{"formula": "ordered Si0.5Ge0.5O2", "sg": "I-4", "case": "1 + 1 superlattice", "xc": "GW (G₀W₀@r2SCAN)", "calculated band gap [eV]": 8.32}
{"formula": "MoMnCoGa", "sg": "F-43m", "xc": "r2SCAN", "remark": "doubtful", "density of states within about 0.4 eV of the Fermi level [states/eV per atom]": 0.853, "spin polarisation near the Fermi level [%]": -46.41, "largest spin moment on one atom [μB]": 2.829}
{"formula": "Ni2Pd2Au", "sg": "Pmmm", "case": "1 + 1 superlattice", "xc": "MACE-MPA-0 (machine-learned potential)", "shear modulus (Hill average) [GPa]": 52.86, "Young's modulus (Hill average) [GPa]": 142.4, "Poisson's ratio (Hill average)": 0.347, "longitudinal speed of sound in a polycrystal [km/s]": 4.282, "transverse speed of sound in a polycrystal [km/s]": 2.075, "elastic Debye temperature [K]": 286.3}
{"formula": "Rh2Cu3Ni3", "sg": "Pmmm", "case": "1 + 1 superlattice", "xc": "PBEsol", "calculated band gap [eV]": 0.00}
{"formula": "WMoRuRh", "sg": "P4/mmm", "case": "4 + 4 superlattice", "xc": "PBEsol", "density of states within about 0.4 eV of the Fermi level [states/eV per atom]": 0.789}
{"formula": "HfLi2Au2Hg", "sg": "Cm", "xc": "TM", "calculated band gap [eV]": 0.00}
{"formula": "Cr6CoRh", "sg": "Pm-3", "case": "1 + 1 superlattice", "xc": "PBEsol", "density of states within about 0.4 eV of the Fermi level [states/eV per atom]": 1.369, "spin polarisation near the Fermi level [%]": 0.39, "largest spin moment on one atom [μB]": 0.672}
{"formula": "Ti2Nb2C3", "sg": "C2/m", "xc": "PET-OMAD-S (machine-learned potential)", "shear modulus (Hill average) [GPa]": 131.9, "Young's modulus (Hill average) [GPa]": 328.2, "Poisson's ratio (Hill average)": 0.244, "longitudinal speed of sound in a polycrystal [km/s]": 7.807, "transverse speed of sound in a polycrystal [km/s]": 4.545, "elastic Debye temperature [K]": 659.5}